Computed values

Within r2SCAN, a Zn atom (bonded to 4 O; 2.88 Å from the defect) at an O vacancy (charge +2; the missing O was bonded to 1 In, 2 Ga and 1 Zn; nearest metals Ga at 2.3 Å, In at 2.4 Å, Ga at 2.5 Å, Ga at 2.8 Å and Zn at 2.9 Å) in amorphous-phase InGaZnO4 (remark: not checked against measurements; a learned potential made the glass; without the cell's charged background, about 0.2 eV higher per unit of positive charge; with the core hole its sign may differ) is found to have an initial-state Zn 1s binding-energy shift (relative to its element's mean in the defect-free film) of 0.48 eV and an initial-state Zn 1s binding-energy shift (relative to the same atom without the defect) of 0.52 eV.